Formula  Space group  System  Method  Remark  Result
reaction Ti(Cp)* → Ti(cyclo[CCHCHCHCH])* + H* on Al-terminated Al3Ti(110)  -  -  harmonic transition-state theory on r2SCAN+rVV10//rev-vdW-DF2  the same calculation in rev-vdW-DF2 missed its lab check on barriers  log10(kf/s⁻¹) at 200 °C -6.8; log10(kf/s⁻¹) at 300 °C -3.5; log10(kf/s⁻¹) at 400 °C -1.1; common logarithm of the rate constant of the back reaction in s⁻¹ per site, at 300 °C and unit coverages 2.7
gaseous MgCp(NEtMe)  -  -  PBE0-D3(BJ)  -  dipole moment 0.94 D; highest occupied molecular orbital (HOMO) energy -5.12 eV; calculated HOMO-LUMO separation 4.74 eV; ZPVE 506.0 kJ mol⁻¹; standard molar entropy S°_m(298 K) 450 J/(mol K); harmonic frequency of the strongest IR band 803 cm-1
isolated neutral S–Cd atom pair  -  pair energy minus the sum of the isolated-atom energies, lowest state found  scalar-relativistic r2SCAN  not checked against measurements  E_int at R = 2 Å -0.684 eV; E_int at R = 2.2 Å -1.218 eV
aqueous conversion of [In(C4H5O6)(H2O)5]²⁺ (octahedral, singlet, ligand bound by 1 carboxyl O, protonated at alcohol O ×2 and carboxyl O) to [In(C4H5O6)(H2O)4]²⁺ (octahedral, singlet, ligand bound by 1 alcohol OH and 1 carboxyl O, protonated at alcohol O, carboxyl O and coordinated alcohol O)  -  balanced by liquid water; ligand, in any protonation state: L-tartrate  ωB97M-V/SMD//B3LYP-D4 with no outer waters  not checked against measurements  ΔG°(25 °C) 3.6 kJ mol⁻¹
W  Im-3m  free-standing 3.01 nm thick (100) film, 19 atomic layers, 300 K, current along [011]  RPBE on rescaled r2SCAN geometries  not checked against measurements  Sharvin conductance per unit width with EF shifted by -0.2 eV 24.0 G₀/nm; Sharvin conductance per unit width with EF shifted by -0.1 eV 25.1 G₀/nm; Sharvin conductance per unit width with EF shifted by +0.1 eV 25.8 G₀/nm; Sharvin conductance per unit width with EF shifted by +0.2 eV 25.6 G₀/nm
free-standing (001) slab of monoclinic (P21/c) HfO2 with 6 cation layers  -  with 2 adsorbed HF per face in a 26 Å² surface unit cell  r2SCAN+rVV10  not checked against measurements; sensitive to the arrangement of H  cation layer 1 effective coordination number (layers numbered from the higher-vacuum-level side) 6.8; cation layer 2 effective coordination number (layers numbered from the higher-vacuum-level side) 6.8; cation layer 3 effective coordination number (layers numbered from the higher-vacuum-level side) 6.8; cation layer 4 effective coordination number (layers numbered from the higher-vacuum-level side) 6.8; cation layer 5 effective coordination number (layers numbered from the higher-vacuum-level side) 6.8; cation layer 6 effective coordination number (layers numbered from the higher-vacuum-level side) 6.8
intermediate of the gas-phase oxidative addition Ru(PhEt) + H2 → RuH2(PhEt)  -  triplet, with both the old and the new bonds; PhEt: ethylbenzene  ωB97M-V//ωB97X-D3(BJ) (ωB97X-V for some structures)  not checked against measurements  H(298 K) − ΣH(free reactants, 298 K) -76.0 kJ mol⁻¹
the gas-phase reaction AlH2(CH3CH(CH3)O) → AlH3 + CH3C(CH3)O  -  -  transition-state theory on ωB97M-V//PBE0-D3(BJ) with Lindemann falloff  this method missed its lab check on main-group rates; the saddle lies below the separated products  log10 of the upper limit to the rate constant in s⁻¹ at 300 °C in 100 Pa of N2 0.8
amorphous Ga-Zn oxide (Ga:Zn = 2:1)  -  Ga atom (neighbours O at 1.86, 1.89 and 1.93 Å; nearest metal Zn at 2.80 Å; 1.69 Å from the defect) with the most spin in its sphere at an O vacancy (charge +1; the missing O was bonded to 3 Ga; nearest metals Ga at 1.7 Å, Ga at 2.4 Å, Zn at 3.3 Å, Zn at 3.4 Å and Ga at 3.5 Å)  LAK on r2SCAN geometries  a learned potential made the glass; this form is never the stable one in HSE06  s-orbital spin population in the atom's PAW sphere 0.165 electrons; p-projected spin density integrated over the atomic PAW sphere 0.114 electrons; on-site d spin population (PAW sphere) 0.001 electrons
Ni2Si (dinickel silicide)  Pnma, No. 62  random distribution of interstitial oxygen, N_defects/N_sites = 3.1/100  DFT-PBEsol  -  r.m.s. atomic displacement √⟨u²⟩ relative to the lattice sites 0.13 angstrom; largest principal strain against the perfect crystal at equal volume (in any cell, uncertain by up to 2 points) 1.4 %; average number of silicon atoms coordinating an interstitial 2; average number of nickel atoms coordinating an interstitial 3.3
w-Al0.75Sc0.25N:Ga with Ga at 16.7% of cation sites  -  (0001) film, biaxial strain ε = -3%, one quasi-random cation arrangement in an Al28Sc12Ga8N48 cell  DFT-PBEsol  the same calculation in HSE06 missed its lab check  calculated energy band gap (counting any defect levels) 3.50 eV
pristine (100) surface of TiN  -  reaction MoO2Cl2 → MoO2Cl* + Cl* at a full inhibitor layer of butylamine (bound by BuNH2 → C4H10N* + ½ H2; 5.6 per nm²), A = 1.78 nm² per cell  rev-vdW-DF2//r2SCAN+rVV10  not checked against measurements; from a constrained structure, not a true saddle; the inhibitors move aside, over an unknown barrier; the top may be a constrained point on the way into the layer  apparent barrier (transition state vs. separated reactants) 0.15 eV; ΔETS, inhibited minus uninhibited surface, each at its best site 3.40 eV
amorphous SiO2 with 4.1 OH per 100 Å² of surface  -  reaction O-H* + RuO4 → O-RuO3(OH)* at a full inhibitor layer of pivalic acid (bound by tBuCOOH + OH* → C5H9O2* + H2O; 2.8 per nm²), less one molecule per cell,, at a gas pressure of 10 Pa, in a 1.45 nm² simulation cell  transition-state theory on HSE06-D3(BJ)//r2SCAN+rVV10  not checked against measurements; one patch of a glass that a learned potential made; the slab has a lower form; with estimated vibrations  log10 of the first-order rate constant for reaction of the adsorbed species, in s⁻¹, at 250 °C -2.2
amorphous Ga2O3  -  Ga atom (bonded to 4 O; to 5 O without the defect; 2.39 Å from the defect) at an O vacancy holding one H (charge +1; as H on metal; the missing O was bonded to 3 Ga; nearest metals Ga at 1.7 Å, Ga at 1.8 Å, Ga at 2.4 Å, Ga at 3.0 Å and Ga at 3.1 Å)  HSE06 on r2SCAN geometries  such values missed their lab check; a learned potential made the glass; includes a lasting rearrangement of the glass  ⁷¹Ga NMR quadrupolar coupling parameter C_Q -22.6 MHz
diamond cubic Si  Fd-3m  C on Si's site next to interstitial Cl, charge -1, Cs but nearly C3v symmetry, local vibrational mode: the highest of 3  DFT (r2SCAN)  -  harmonic isotopic shift Δν relative to ¹²C on ¹³C labeling of the defect's C atom -22.6 cm-1
gaseous Rh(CO)4  -  name: tetracarbonylrhodium  ωB97X-D3(BJ)  -  zero-point vibrational energy 0.846 eV
bond scission of adsorbed Al(CH3)F that gives Al(CH3)* and F* on rhodium (211)  -  -  harmonic transition-state theory on r2SCAN+rVV10//rev-vdW-DF2  the same calculation in rev-vdW-DF2 missed its lab check on barriers; the slab's lower magnetic state isn't used  log10(kf/s⁻¹) at 200 °C 4.9; log10(kf/s⁻¹) at 300 °C 6.3; log10(kf/s⁻¹) at 400 °C 7.3; common logarithm of the rate constant of the back reaction in s⁻¹ per site, at 300 °C and unit coverages 9.0
InGaZnO4  P2/m  Ga on Zn's site next to interstitial O, Ga and Zn ordered in rows, charge -1, on the O site with 2 Ga at 1.89 to 1.90 Å and 2 Zn at 1.99 to 2.34 Å, atom: O with 2 Ga at 1.79 to 1.82 Å and 1 Zn at 1.99 Å, part of the defect  HSE06 ΔSCF on r2SCAN geometries  such values missed their lab check  O 1s core-level binding energy shift relative to the average over O sites in the perfect crystal -1.82 eV
amorphous TiO2 with 4.1 OH per 100 Å² of surface  -  reaction Ru(EtCp)(NC4H4) → RuC11H13N(H)* (in which the surface's O-H bond parts, with what it took from the surface in brackets; Ru(EtCp)(NC4H4) = (ethylcyclopentadienyl)(pyrrolyl)ruthenium), A = 1.46 nm² per cell  optB88-vdW//r2SCAN+rVV10  not checked against measurements; one patch of a glass that a learned potential made  ΔEr for forming the adsorbed products from the non-interacting reactants -1.96 eV
the aqueous cleavage of the Si-O bond of Si(OH)3-OH by NH2OH (by its O)  -  3 further explicit waters, etchant at 1 mol/L, associative path  PBE0-D3(BJ)/SMD//B3LYP-D4  this method missed its lab check; the change with temperature is unreliable  lg(k/s⁻¹) per bond from Eyring theory at 80 °C and c(etchant) = 1 mol/L 0.5
one Ir atom on free-standing monolayer h-BN with a four-atom hole (one N and its three neighbours) whose 6 rim atoms each carry one H  -  where it lands  r2SCAN+rVV10  this method missed its lab check  distance from the sheet's mid-plane 1.85 angstrom
gas-phase dissociative electron attachment e⁻ + Ta(NtBu)Cl → TaCl⁻ + NtBu  -  -  r2SCAN-D4//ωB97X-D3(BJ)  not checked against measurements; includes a large, rough spin-orbit shift  thermodynamic threshold energy at 0 K 4.84 eV
reaction Ru(acac)2(CO)* → Ru(acac)(CO)* + acac* on Ru(10-11)  -  acac: acetylacetonate  RPBE//rev-vdW-DF2  the barrier may be too low, as DFT didn't follow the whole path  ETS − EIS, with the adsorbed reactant as initial state 0.27 eV
the gas-phase dissociative electron attachment e⁻ + aniline → Ph + NH2⁻  -  -  CCSD(T)//ωB97X-D3(BJ)  not checked against measurements  thermodynamic threshold energy at 0 K 3.68 eV